DFT results

At the r2SCAN+rVV10 level, the band of the bend of CH bonded to two C and Ru (mixed with the C-C stretch of CH bonded to two C and Ru; the 4th highest in wavenumber of 5 such; 2 modes per cell) at the reacting site before the step O-Ru(C5H5)* + H2O + H2O → O-Ru(OH)* + CpH + H2O (earlier: RuCp2 binds at O-H and loses Cp as CpH) on (101) surface of α-cristobalite SiO2 with 4.9 Q³ silanols/nm² (1.6 nm² cell) (remark: such values missed their lab check in r2SCAN+rVV10) shows an ω_harm (intensity-weighted mean) of 990 cm⁻¹ and a harmonic wavenumber after deuteration (H → D) of 767 cm⁻¹. At the r²SCAN level, Cd on In's site next to P on In's site in zinc-blende InP (F-43m) (charge -1, C1 symmetry, local vibrational mode: the 4th highest of 10, mostly of atoms other than the defect's P, in a phonon gap) (remark: its lab check passed, but had no case like this) shows a harmonic vibrational frequency of 278 cm⁻¹. According to r2SCAN+rVV10, the band of the Si-F stretch of F bonded to Si (the higher in wavenumber of 2 such; one mode per cell) on amorphous Si3N4 with 4.3 F and 4.3 NH per nm² (1.2 nm² cell) (remark: such values missed their lab check in r2SCAN+rVV10; one small patch, and a learned potential made the glass) has a harmonic frequency of 937 cm⁻¹ and a harmonic wavenumber after deuteration (H → D) of 936 cm⁻¹. At the PBEsol level, the band of the O-H stretch of OH bonded to Hf and Mo (one mode per cell) at the reacting site after the step O-MoF5* + H2O → O-MoF4(OH)* + HF (earlier: MoF6 binds at O-H and loses F as HF) on hydroxylated (-111)-oriented monoclinic HfO2 surface with 2.3 × 10¹⁴ terminal and 2.3 × 10¹⁴ bridging OH per cm² (1.3 nm² cell) (remark: such values missed their lab check in r2SCAN+rVV10; other bonds also changed, which the equation doesn't show; the product may have lower forms) shows a harmonic frequency of 3654 cm⁻¹.